With N12, we obtain for a tin atom occupying an arsenic lattice site (site 2 of 2) in ordered InAs<sub>0.75</sub>Sb<sub>0.25</sub> in I-42m (on 1 of 12 sublattice sites) (remark: doubtful) a net spin moment of the cell of 0.161 μB and a largest spin moment on one atom of 0.028 μB.
With vdW-DF-cx, we obtain for a neutral H interstitial in V3MnGa2C2 in P3m1 (32-atom cell) (remark: doubtful) a net spin moment of the cell of 9.526 μB.